ScZrZn2 in Cmcm, no. 63 / r2SCAN+D3(BJ)-ATM / density of states within about 0.2 eV of the Fermi energy 0.732 states/eV per atom
rhombohedral cadmium metastannate, nitrogen substituting for oxygen (N(O)), 1 in 24 / r²SCAN / calculated largest eigenvalue gap in the neighborhood of the Fermi level 1.318 eV / calculated gap between the highest occupied and lowest unoccupied levels 1.318 eV [measured: undoped CdSnO3 (ilmenite, R-3): band gap 3.07 eV]
CaBSi in P-6m2 / HSE06 / calculated energy gap 0.0 eV
ordered Hg0.5Mg0.5Te in R3m, no. 160 / HSE06@PBE / calculated Eg^dir 0.948 eV
Li4UO5 in I4/m, P substituting for O (next to 5 Li and 1 U), 1 in 20 / r²SCAN / total spin moment per cell 1 Bohr magnetons / largest single-site spin moment (m_max) 0.389 Bohr magnetons
Sc4PAsSb2 in Imma / PET-OMat-S (machine-learned potential) / K0 76 GPa
TiCoAs in Pnma, no. 62 / PBEsol+DMFT / largest lasting magnetic moment of any d shell in the paramagnetic regime 0.069 Bohr magnetons / largest instantaneous d-shell magnetic moment 1.625 Bohr magnetons / quasiparticle mass enhancement 1.303
Sr2CN2F2 in P-3m1, no. 164, oxygen substituting for fluorine (O(F)), 1 in 8 / HSE06 (remark: doubtful: the run may have ended in a false, metastable or unconverged electronic or spin state) / calculated largest eigenvalue gap in the neighborhood of the Fermi level 4.425 eV / calculated gap between the highest occupied and lowest unoccupied levels 0.000 eV / largest single-site spin moment (m_max) 0.312 Bohr magnetons
InGa2BAs4 in Cm, no. 8, (010) surface plane, 3.9 Å film / HSE03 / calculated energy gap 1.9 eV
YRh2B2C in Fmmm / HSE06 / density of states within about 0.4 eV of the Fermi energy 0.220 states/eV per atom
W3VS5Se3 in Pm, no. 6, neutral vacant tungsten site (Va(W)) (site 3 of 3), 24-atom cell / HSE06 / density of states within about 0.4 eV of the Fermi energy 0.245 states/eV per atom
BaRuIrAs2 in I-4m2, (100) surface, 4.1 Å film / r²SCAN / density of states within about 0.2 eV of the Fermi energy 0.439 states/eV per atom